| compound | space group | functional | result |
|---|---|---|---|
| zirconium tungsten molybdate | P3m1 | r²SCAN+rVV10 | band gap pressure coefficient -35.6 meV/GPa; computed slope of E<sub>g</sub> versus the natural logarithm of volume 0.13 eV; computed logarithmic volume derivative of the minimum direct bandgap 0.13 eV; bulk modulus of elasticity 3.6 GPa |
| gold(III) fluoride | R-3c | r2SCAN | band gap pressure coefficient 590 meV/GPa; bulk modulus of elasticity 9.1 GPa |